With rev-vdW-DF2, we obtain for the CHC(O)CHCO adsorbate on Ru(101̄1) a shortest bond from adsorbate C to surface Ru of 2.02 Å, a shortest bond from adsorbate O to surface Ru of 2.11 Å, a longest C-H bond length within the adsorbate of 1.11 Å, a longest C-C bond length within the adsorbate of 1.49 Å and a longest C-O bond length within the adsorbate of 1.35 Å.